Simulation summary

| Compound | Symmetry | Functional | Electron effective mass [m_e] |
|---|---|---|---|
| KInSb | #12 | r²SCAN+rVV10 | 0.17 |
| Ag₂HgSCl₂ | #36 | r²SCAN+rVV10 | 0.36 |
| C₁₈H₁₅BrO₃ | #4 | r²SCAN+rVV10 | 7.20 |
| RbTlSe | #156 | r²SCAN+rVV10 | 0.38 |